First-principles data

H₂O(ads) on Al₃Ti(110) with Al termination; optB88-vdW//rev-vdW-DF2 (remark: the same calculation in rev-vdW-DF2 missed its lab check); ΔE_ads (negative for stable adsorption) -0.51 eV
Mo(110)-(2×1)-O (0.5 ML, threefold hollow sites), reaction aniline → C6H6N* + H* (by C-H scission, with the H going to the surface's O), surface cell area 1.12 nm²; r2SCAN+rVV10 (remark: not checked against measurements); reaction energy from the separated reactants to the adsorbed products -0.81 eV
amorphous In-Ga-Zn oxide (In:Ga:Zn = 2:2:1), O atom (bonded to 2 In, 1 Ga and 1 Zn; to 1 In, 1 Ga and 1 Zn without the defect; 3.89 Å from the defect) at interstitial H (charge -1; as a hydroxyl; nearest metals Ga at 2.5 Å, In at 2.7 Å, Ga at 3.2 Å, In at 3.2 Å and Ga at 3.5 Å); LAK on r2SCAN geometries (remark: such values missed their lab check; a learned potential made the glass; it may ionize in a larger cell; metals trap two of the electrons, and in HSE06 such forms are almost never as stable as charge +1; includes a lasting rearrangement of the glass); ¹⁷O quadrupolar coupling constant C_Q 3.16 MHz
gas-phase reaction InCl2(NHEt) → InCl2 + NHEt; a collision-limit estimate on r2SCAN-D4//PBE0-D3(BJ) (remark: not checked against measurements); common logarithm of an upper bound on the high-pressure-limit rate constant in s⁻¹ at 200 °C -6.7; common logarithm of an upper bound on the high-pressure-limit rate constant in s⁻¹ at 300 °C -2.2; common logarithm of an upper bound on the high-pressure-limit rate constant in s⁻¹ at 400 °C 1.0
amorphous HfO₂ film surface with an areal OH density of 6.7/nm², HfCl4 adsorbed on a full inhibitor layer of aniline (bound by aniline + OH* → C6H6N* + H2O; 4.2 per nm²), less one molecule per cell,, surface cell area 1.19 nm²; HSE06-D3(BJ)//r2SCAN+rVV10 (remark: not checked against measurements; it binds more strongly between the inhibitors; one patch of a glass that a learned potential made); ΔE_ads for the molecularly adsorbed state (negative = stable) -0.97 eV
the gas-phase dissociative ionization e⁻ + WCl3Br2 → WCl2Br2⁺ + Cl + 2 e⁻; r2SCAN-D4//ωB97X-D3(BJ) (remark: not checked against measurements); thermodynamic threshold (T = 0 K) 10.65 eV
GaAs [F-43m], interstitial He at the coherent twin boundary on (111), a rotation twin, charge 0, relative to its lowest site in the bulk; PBEsol on rescaled r2SCAN geometries (VASP) (remark: not checked against measurements); relative energy of the site coordinated by 3 Ga and 3 As atoms, 0.1 Å from the fault centre towards the anion-terminated face -0.176 eV
MoC (molybdenum monocarbide) [P6̄m2, no. 187], ruthenium diffusion by exchange with a vacancy, occupying the C lattice site, associated with a missing C atom; optB86b-vdW on r2SCAN geometries (remark: not checked against measurements; may not be converged with the cell's size; the host rearranges differently round the pair and the lone vacancy); solute–vacancy binding energy (positive = attractive) 1.40 eV
otherwise H-covered Si(001)-2×1, with one P atom in the nearest like top site that isn't bonded to the site, reaction Cl* + H* → HCl(g) (recombinative desorption) at neighbouring atoms of two dimers in one row (Si-Cl and Si-H), no H on P, 2.36 nm² cell; transition-state theory on HSE06-D3(BJ)//r2SCAN+rVV10 (remark: r2SCAN+rVV10 missed its lab check on barriers; a lower path may exist; the products lie above the transition state); log k (base 10, s⁻¹), 400 °C -7.9; log k (base 10, s⁻¹), 600 °C -2.9; log k (base 10, s⁻¹), 800 °C 0.2; log k (base 10, s⁻¹), 1000 °C 2.4
amorphous multicomponent oxide with In, Ga and Zn cations in a mole ratio of 1:3:6, Zn atom (with a share of the trapped electrons; neighbours O at 1.95, 2.02 and 2.27 Å; nearest metal In at 2.60 Å; 3.53 Å from the defect) at interstitial H (charge -1; as a hydroxyl; nearest metals Zn at 2.4 Å, Zn at 2.5 Å, Zn at 2.6 Å, Ga at 2.6 Å and Zn at 3.0 Å); HSE06 ΔSCF on r2SCAN geometries (remark: not checked against measurements; a learned potential made the glass; metals trap two of the electrons, and in HSE06 such forms are almost never as stable as charge +1; includes a lasting rearrangement of the glass; without the cell's charged background, about 0.2 eV higher per unit of positive charge); core-electron binding energy shift ΔCEBE of Zn 2p from the Zn mean in the defect-free film -0.09 eV
Mg-substituted polar orthorhombic ZrO₂ with Mg on 3.12% of cation sites and 1.56% of the O sites vacant to compensate it, (001) film, +2% biaxial strain, Zr₃₁MgO₆₃ SQS cell, homogeneous polarization switching with polar and spacer layers interchanged; r2SCAN (remark: not checked against measurements); polarisation switching barrier 13.3 meV per formula unit; relative energy of the reversed state (initial state = 0, dopants not redistributed) 11.8 meV per formula unit; half of the polarisation reversal 2P_s along the c-axis 38.4 μC cm⁻²
wurtzite GaN alloyed with Gd at 16.7% of the cation sites, (0001) film, equibiaxial strain -3%, one SQS realization, cell contents Ga₄₀Gd₈N₄₈; r2SCAN+rVV10 (remark: the same calculation in HSE06 missed its lab check; 4f levels left out); calculated band gap Eg (counting any defect levels) 2.25 eV
Ti-doped polar orthorhombic Hf₀.₅Zr₀.₅O₂ (Pca2₁) with Ti on 6.25% of cation sites, 0 GPa, Hf₁₅Zr₁₅Ti₂O₆₄ quasirandom supercell, single configuration, single domain, 1-axis on the long axis, 3-axis on the polarization vector as defined from cubic fluorite; LDA (remark: not checked against measurements); elastic constant C11 399 GPa; elastic constant C22 401 GPa; elastic constant C33 384 GPa; elastic constant C23 132 GPa; elastic constant C13 121 GPa; elastic constant C12 159 GPa
SiGe (F-43m) with In on 1.56% of the Si sites (3.7×10²⁰ cm⁻³), ordered alloy, periodic array of neutral dopants, at the undoped r2SCAN lattice, no spin-orbit coupling; LAK on r2SCAN geometries (remark: not checked against measurements); rigid-band Fermi energy measured downward from the valence band edge of the dopant-free host at matched hole density 0.187 eV; rigid-band DOS at EF of the host at the same p-type carrier concentration 3.1e+21 per eV per cm³
interstitial H in amorphous In-Ga-Zn oxide (In:Ga:Zn = 1:1:2), mean over sites; HISS (remark: a learned potential made the glass; not checked against measurements; some of its traps are shallow in r2SCAN, and may ionise in a larger cell); hydride-to-hydroxyl conversion energy at charge -1 with two electrons trapped beside the OH -0.24 eV
wurtzite GaN with Gd on 4.17% of the cation sites, stress-free, one quasi-random Ga46Gd2N48 cell, lowest unconstrained path found for polarization reversal in 48 formula units; PBEsol (remark: not checked against measurements); polarisation switching barrier 104.6 meV per formula unit
a-InGaZnO₄ (cooling rate 270 K/ps), Ga atom (bonded to 4 O at 1.81 to 1.90 Å), no defects, quench #6; r2SCAN with semicore states (remark: such values missed their lab check; a learned potential made the glass); ⁷¹Ga QCC (C_Q) -13.5 MHz
NiI₂ adsorbed on the Ni/Si-terminated NiSi(111) surface; rev-vdW-DF2 (remark: this method missed its lab check; some starts fell apart, so it may be short-lived); ΔE_ads (negative for stable adsorption) -4.26 eV; reaction energy of formation from solid nickel, gaseous HI and gaseous H₂ -3.38 eV
the gas-phase dissociative ionization e⁻ + InCpMe2 → InCpMe + CH3⁺ + 2 e⁻; ωB97M-V//ωB97X-D3(BJ) (remark: not checked against measurements); thermodynamic threshold (T = 0 K) 12.28 eV
Mo-adatom-covered hexagonal MoSi₂(101̄1) (Si-terminated), supercell area of 1.07 nm²; rev-vdW-DF2 (remark: not checked against measurements; the surface itself rearranges; lies above a mixture of thinner and denser layers in rev-vdW-DF2; may be far too high, as forms that rebuild the surface were set aside); average formation energy per adsorbate with respect to solid Mo, 7.5 adsorbates/nm² 0.81 eV; average formation energy per adsorbate with respect to solid Mo, 9.4 adsorbates/nm² 0.74 eV
reaction TaF₅* + H* → TaF₄* + HF* on Si-terminated TaSi₂(101̄2); rev-vdW-DF2 (remark: this method missed its lab check; the barrier may be too low, as DFT didn't follow the whole path); activation barrier from reactants adsorbed at infinite separation 1.61 eV
hydrogen-terminated silicon (110) with one Si-H bond per top-layer atom, etch step (*Si)(*SiH)2Si(OH) + H2O(g) + H2O(g) → (*Si)(*SiH)Si(OH)2 + *SiH2 + H2O(g) (H2O breaking the Si-Si chain bond, with a second H2O as the proton's relay), cell area 1.25 nm²; r2SCAN+rVV10; Si-O distance at the transition state (a bond that the reaction forms) 1.73 Å; O-H distance at the transition state (a bond that the reaction forms) 1.03 Å; Si-H distance at the transition state (a bond that the reaction forms) 1.88 Å; O-H distance at the transition state (a bond that the reaction breaks, shorter of two) 1.18 Å; O-H distance at the transition state (a bond that the reaction breaks, longer of two) 1.55 Å; scissile Si–Si bond length in the transition-state geometry 2.96 Å
monoclinic (P21/c) ZrO2 with Gd on 6.25% of the cation sites and compensating vacancies on 1.56% of the O sites, clamped to the polar phase's (111) plane at +1% biaxial strain, in its own lowest orientation, one quasi-random Zr30Gd2O63 cell; PBEsol (remark: not checked against measurements); smallest pseudocubic lattice constant 4.977 Å; median of the three pseudocubic lattice parameters 5.114 Å; longest pseudocubic lattice constant 5.321 Å
(Ga2Al)≡N• dangling bond near the Si₃N₄/polar Al₀.₂₅Ga₀.₇₅N interfaces, 1.0 Å into the Al0.25Ga0.75N from interface 2, the N face, (000-1), of Al0.25Ga0.75N against Si3N4, total charge 0, reaction: N• + H2 → N-H + H; LC-ωPBE (remark: one path at one site in one model; the dangling bond's spin starts on another atom; the bonds that change differ from those named; the released atom ends up bonded, not free; an end point may not be fully relaxed; not checked against measurements); energy of the separated products relative to the separated reactants 0.12 eV
wurtzite AlN with Mg on 2.08% of the cation sites and O on 2.08% of the anion sites, stress-free, one quasi-random Al47MgN47O cell; r2SCAN+rVV10; cell volume per cation 20.80 Å^3; c/a lattice parameter ratio 1.601; ⟨u⟩ 0.3820
fluorinated anatase TiO₂(101) (10.3 F nm⁻²), ligand transfer F* + Si(CH3)4 → CH3* + SiF(CH3)3, which hands CH3 to a top Ti atom (originally bonded to 4 O and 2 F), 1.16 nm² supercell; r2SCAN+rVV10; Bader charge of the reacting Ti atom in the activated complex 2.29 e; Bader charge of the reacting F atom in the activated complex -0.72 e; Bader charge of the reacting Si atom in the activated complex 2.87 e; Bader charge of the reacting C atom in the activated complex -0.36 e
monoclinic zirconia [P2₁/c, no. 14], carbon in an interstitial position, charge +4, atom: O with 1 C at 1.29 Å and 3 Zr at 2.28 to 2.39 Å, 1.3 Å from the defect; r2SCAN; ground-state partial charge on oxygen from Bader analysis -1.27 e; Bader charge difference Δq of O (defective minus pristine crystal) 0.03 e
gaseous GaH3(PMe3), name: trihydrido(trimethylphosphine)gallium; CCSD(T)//ωB97X-D3(BJ) (remark: not checked against measurements; the ion is at best metastable); VDE (fragmented anion, loosely held together) 1.16 eV
CH₃NCH₂O* → CH₃NCHO* + H* on Cu(111); RPBE//rev-vdW-DF2 (remark: not checked against measurements); ΔE of reaction with adsorbates at infinite separation -0.98 eV
Zr₅Pd₉P₇ [Amm2, no. 38], DFT-r2SCAN optimised structure, a0 < c0 < b0; PBEsol + Boltzmann transport with a constant mean free path (remark: the same calculation in r2SCAN missed its lab check); single-band carrier concentration at 295 K from the absolute value of the mean RH 0.480 ×10²² cm⁻³; ratio of Hall mobility to mean free path (in nm) at 295 K 2.31 cm²/Vs
TMS-functionalized α-cristobalite SiO₂(101) with 2.4 O-TMS and 2.4 OH per nm², C atom (in C4F6; bonded to F and 2 C, and to Si of the surface) of reacted hexafluorobutadiene (turned into C5H3F6 (with CH3 from the slab, on Si)), adsorbed at a surface density of 0.61 × 10¹⁴ per cm²; HSE06 ΔSCF on r2SCAN+rVV10 geometries (remark: its lab check passed, but had no case like this; one of several forms of this termination; other products may be lower); C 1s XPS binding energy referred to the vacuum level of the surface before adsorption and calibrated to a single measured peak 292.19 eV
O vacancy near the amorphous SiO₂/amorphous InGaZnO₄ interface, 0.8 Å into the amorphous InGaZnO4 from interface 1, total charge 0, reaction: among the atoms of the O vacancy + H2, a step that breaks Ga-H, In-O, In-O, In-Si and O-H and forms Ga-H, In-O, In-O and Si-H; RPBE + transition-state theory with a kT/h prefactor (remark: one path at one site in one model; a more direct path may be much lower; not checked against measurements); log10 of the ZPE-corrected forward rate constant in s⁻¹ at 125 °C -0.3; log10 of the ZPE-corrected forward rate constant in s⁻¹ at 400 °C 5.3; log10 of the backward rate constant in s⁻¹, including ZPE correction, at 125 °C -2.4; log10 of the backward rate constant in s⁻¹, including ZPE correction, at 400 °C 4.1